crystal	case	theory	remark	result
bare anatase TiO2(001)	etch step *TiCl + HCl(g) → *TiCl-Cl + H (on 1 O) (HCl splitting its H-Cl bond; once the site has reacted with 1 HCl), 1.28 nm² cell	ωB97M-V//r2SCAN+rVV10	not checked against measurements; other bonds change too; the product isn't quite the equation's; the surface is metastable, as it has a lower form	product energy with respect to the separated reactants -0.71 eV
Ni_n cluster (n = 5) on silylated α-cristobalite SiO2(101) (OSiMe3 coverage 2.4 nm⁻², OH coverage 2.4 nm⁻²)	lowest form found, unreacted with the surface	rev-vdW-DF2	the same calculation in r2SCAN+rVV10 missed its lab check; may include a change of the surface itself; an atom lies within the surface; includes the cost of raising sunken adatoms to the surface; rests on an intact structure that is metastable against reacting with the surface	energy gain per atom on clustering of isolated adatoms (positive if clustering is favorable) 0.95 eV; single-atom removal energy, referenced to an isolated adatom on the surface 1.33 eV
bare, unpassivated (10-10) GaN	surface Ga atom (bonded to 3 N, and to W of the adsorbate; 0.1 Å above the adsorbate-free surface's top heavy atom) beside reacted W(CO)6 (split into C6O5W (on Ga and N) and O (on Ga)), coverage 1.01 per nm²	PBEsol ΔSCF on r2SCAN+rVV10 geometries	its lab check passed, but had no case like this; its calibration, in a metal, may not carry over; other products may be lower	BE(Ga 2p3/2) relative to E_vac of the surface prior to adsorption (single-line experimental calibration) 1122.13 eV
alpha-Ge	Mn at a substitutional site, neutral, 3 unpaired electrons, 1e20 defects/cm³	HSE06 (partly with r2SCAN force constants) + T-matrix and Boltzmann transport	the same calculation in r2SCAN missed its lab check; leaves out scattering by the defect's spin or reorientation; from a small supercell, whose images affect the defect strongly	relative lowering of the 300 K lattice thermal conductivity 54 %; increase in thermal resistivity at 300 K 17 m K/kW